Formula & Symmetry & Functional & Highest spin moment of any atom [μ_B] \\
\hline
Ba3PbV2O8 & Amm2 & r²SCAN & 0.888 \\
RuTlF6 & R-3 & r2SCAN+rVV10 & 1.817 \\
CoSnF6 & R-3 & GGA-PBEsol & 2.628 \\
trigonal Ra2MnF6 (radium manganese fluoride) & P-3m1, no. 164 & GGA-PBEsol & 4.521 \\